First-principles data

C(111) [Fd$\bar{3}$m] with a Ba$_{2}$Nb$_{5}$O$_{9}$(001) [P4/mmm] overlayer, lattice match 2 was studied in r²SCAN+rVV10, where its shortest distance across equals 2.27 Å.
AlGaN$_{2}$(010) [Pmc2$_{1}$] [wurtzite (10-10)] with a Cu(111) [Fm$\bar{3}$m] overlayer, lattice match 4 was studied in r²SCAN+rVV10, where its shortest distance across equals 2.03 Å and its interface dipole equals 0.453 eV.
Zn$_{2}$SnO$_{4}$(001) [Imma] [spinel (100)] with a CaCl$_{2}$(010) [Pnnm] overlayer, lattice match 3 was studied in r²SCAN+rVV10, where its shortest distance across equals 2.43 Å.
SrO(100) [Fm$\bar{3}$m] with an YSi$_{2}$(001) [I4$_{1}$/amd] overlayer, lattice match 2 was studied in r²SCAN+rVV10, where its shortest distance across equals 1.79 Å and its interface dipole equals 2.97 eV.